Ba-substituted perovskite SrTiO3 (4 Ba on Sr sites per 8 formula units), one quasi-random cell, (110) film clamped to the lattice of SrRuO3, space group Ama2, pseudocubic axes a ≤ b; DFT (LDA) (remark: the same calculation in r2SCAN+rVV10 missed its lab check; functionals give different space groups; for one orientation of the dopants; the cell is polar, so this may be a frozen ferroelectric's response; r2SCAN+rVV10 missed a lab check of how strain shifts anatase's soft mode; omits the quantum motion that keeps real SrTiO3 non-polar); wavenumber of the soft transverse optical phonon polarised along a 95 cm-1; soft phonon frequency for polarization along b 95 cm-1; c-axis soft-mode frequency 86 cm-1; soft-mode fraction of the ionic dielectric tensor component ε_ion,aa 0.13; fractional soft-mode contribution to ε_ion along b 0.13; fractional soft-mode contribution to ε_ion along c 0.71
TiO2:In,W (rutile, 2 In_Ti + 1 W_Ti in 16 f.u.), lowest-energy arrangement identified, zero stress, space group P1, ideal rutile cell setting with a ≤ b; r2SCAN+rVV10 (remark: this method missed its lab check; the rutile cell can't hold a distortion that may lower it; undoped rutile TiO2 comes out much too soft); wavenumber of the soft transverse optical phonon polarised along a 83 cm-1; soft phonon frequency for polarization along b 83 cm-1; c-axis soft-mode frequency 75 cm-1; soft-mode fraction of the ionic dielectric tensor component ε_ion,aa 0.16; fractional soft-mode contribution to ε_ion along b 0.14; fractional soft-mode contribution to ε_ion along c 0.21
Hf-substituted perovskite SrZrO3 (2 Hf on Zr sites per 8 formula units), single SQS, zero stress, space group P21/m, pseudocubic axes a ≤ b ≤ c; r2SCAN+rVV10 (remark: this method missed its lab check); wavenumber of the soft transverse optical phonon polarised along a 133 cm-1; soft phonon frequency for polarization along b 144 cm-1; c-axis soft-mode frequency 144 cm-1; soft-mode fraction of the ionic dielectric tensor component ε_ion,aa 0.23; fractional soft-mode contribution to ε_ion along b 0.13; fractional soft-mode contribution to ε_ion along c 0.13
8-formula-unit BaTiO3 perovskite supercell with 1 Na substituted for Ba and 1 Nb for Ti, single SQS, zero stress, space group R3m, pseudocubic axes a ≤ b ≤ c; DFT-PBEsol (remark: the same calculation in r2SCAN+rVV10 missed its lab check; the cell is polar, so this may be a frozen ferroelectric's response); wavenumber of the soft transverse optical phonon polarised along a 121 cm-1; soft phonon frequency for polarization along b 121 cm-1; c-axis soft-mode frequency 121 cm-1; soft-mode fraction of the ionic dielectric tensor component ε_ion,aa 0.18; fractional soft-mode contribution to ε_ion along b 0.18; fractional soft-mode contribution to ε_ion along c 0.18